crystal	symmetry	functional	computed bandgap [eV]
monoclinic O4 Se2 Ti3	No. 5	SCAN	1.65